Computed values

| crystal | system | functional | remark | log10 of the equilibrium fractional coverage by the intact molecule, ignoring reactions (400 °C) |
|---|---|---|---|---|
| clean (110) facet of W | MoOF4 adsorbed on a full inhibitor layer of aniline (bound by aniline → C6H6N* + ½ H2; 2.0 per nm²), less one molecule per cell,, 1.48 nm² supercell, gas pressure 10 Pa | transition-state theory on optB88-vdW//r²SCAN+rVV10 | not checked against measurements; with estimated vibrations | 0.0 |